First-principles data

According to mBEEF, the orthorhombic NSeTi$_3$(110) surface in Cmcm, #63 (9.2 Å film) (remark: doubtful: it includes the strain energy of another functional's geometry) has a surface energy of 1.51 J/m².
According to r2SCAN meta-GGA, Pd$_{\mathrm{Ir}}$ in cubic Ir$_2$ZnZr in Fm-3m, #225 (1 in 16) has a substitution energy of 0.20 eV.
At the DFT-LDA level, Pb$_{\mathrm{In}}$ in tetragonal InLa$_4$Te$_3$ in I4/mmm, #139 (1 in 4) (remark: doubtful: it includes the strain energy of another functional's geometry) shows a substitution energy of -0.53 eV.
At the HSE06+D3(BJ) level, V$_{\mathrm{Se}}$ (q = 0) (site 2 of 2) in monoclinic Ga$_6$SSe$_2$Te$_3$ in Cm, #8 (36-atom cell) shows a calculated widest gap near the Fermi level of 0.671 eV and a calculated gap between filled and empty levels of 0.671 eV.
According to HSE06 hybrid DFT, the (001) surface of SrRhAs in P213 (13.0 Å film) has a calculated band gap of 0.00 eV.
According to TASK, V$_{\mathrm{H}}$ (q = 0) in tetragonal Ba$_8$H$_2$OSb$_4$ in I4/mmm, #139 (30-atom cell) has a net spin moment of the cell of 1.022 μB and a largest spin moment on one atom of 0.036 μB.
At the PET-MAD-S 1.6 (machine-learned potential) level, Sn$_{\mathrm{Sb}}$ in monoclinic IPoSb in C2/m, #12 (1 in 12) (remark: doubtful: it includes the strain energy of another functional's geometry) shows a substitution energy of 0.21 eV.
At the r2SCAN meta-GGA level, orthorhombic Co$_5$FePt$_4$ in Amm2, #38 shows a formation energy of -0.06 eV per atom.
According to GGA-PBEsol, Y8FeSb3Te4 in R-3m has a volume of 27.8 Å³ per atom.
According to GGA-PBEsol, Cu$_{\mathrm{Co}}$ in tetragonal CoIrW$_2$ in P4/mmm, #123 (1 in 8) has a density of states within about 0.4 eV of the Fermi level of 0.583 states/eV per atom.
According to MACE-MPA-0 (machine-learned potential), a neutral Te interstitial in Y8As3Te4Se in R-3m (32-atom cell, from the pure elements) has a formation energy of 3.05 eV.
At the r²SCAN+SOC level, a neutral Ba vacancy (9-fold site) in Ba6Au2Al in Fmmm (27-atom cell) shows a density of states within about 0.4 eV of the Fermi level of 0.863 states/eV per atom.
At the GGA-PBEsol level, a bismuth atom occupying a mercury lattice site (BiHg) in stannite Cu₂HgSnTe₄ (substitution level 1/4) shows a substitution energy of 0.93 eV.
According to r2SCAN meta-GGA, the rhombohedral AuBa$_2$BrO$_2$(11-20) surface in R-3m, #166 (8.6 Å film) has a surface energy of 0.51 J/m².
At the PET-OMat-S (machine-learned potential) level, V$_{\mathrm{Cu}}$ (q = 0) (6-fold site) in cubic BiCu$_7$O$_{12}$ in Im-3, #204 (40-atom cell, from the pure elements) shows a formation energy of 3.00 eV.
At the SevenNet-l3i5 (machine-learned potential) level, Y2Pt4InGa in P-3m1 shows an elastic constant C44 of 38.79 GPa and a Poisson's ratio (Hill average) of 0.387.
At the HSE06 hybrid DFT level, the (100) surface of Sc4SiTe3 in I4/mmm (8.5 Å film) shows a density of states within about 0.2 eV of the Fermi level of 0.395 states/eV per atom.
According to MACE-MPA-0 (machine-learned potential), tetragonal GeNi$_2$Pt$_6$Si$_7$Sr$_4$ in I-42m, #121 has a bulk modulus of 102 GPa.
At the MACE-MPA-0 (machine-learned potential) level, monoclinic Ba$_2$NSbZn in P2$_1$/m, #11 shows a bulk modulus of 36 GPa.
At the HSE06 hybrid DFT level, Gd$_{\mathrm{Bi}}$ in rhombohedral Bi$_2$GeTe$_4$ in R-3m, #166 (1 in 8) shows a calculated widest gap near the Fermi level of 1.148 eV, a calculated gap between filled and empty levels of 1.148 eV, a net spin moment of the cell of 7 μB and a largest spin moment on one atom of 7.088 μB. Experiment gives undoped Bi2GeTe4 (R-3m) a band gap of 0.2 eV (0 K).
At the HSE06 hybrid DFT level, the orthorhombic PdScSi(001) surface in Pnma, #62 (3.7 Å film) (remark: doubtful: it includes the strain energy of another functional's geometry) shows a surface energy of 1.75 J/m².
At the HSE06 hybrid DFT level, the tetragonal BaCuGa$_2$Pd(110) surface in P4/nmm, #129 (4.4 Å film) (remark: doubtful) shows a work function of 2.81 eV.
At the r2SCAN meta-GGA level, Y$_{\mathrm{Zr}}$ in tetragonal SiZr$_2$ in I4/mcm, #140 (25% Y) shows a lattice constant a of 6.756 Å, a lattice constant c of 5.414 Å, a mean distance from the doped site to its 15 nearest neighbours of 3.286 Å and a change in volume per atom of 6.120 %.
At the r2SCAN meta-GGA level, the orthorhombic AgRb$_2$Se$_4$V(100) surface in Fddd, #70 (5.9 Å film) shows a largest spin moment on one atom of 1.911 μB.